Computed values

DFT-r2SCAN run on orthorhombic In2Ag2Ba in Cmme, Ba-site Zr, substituted fraction x = 1/6 (remark: doubtful: the cell's symmetry or starting geometry may have kept it from a lower structure) finished: mean distance between the dopant and its 16 nearest neighbours = 3.663 angstrom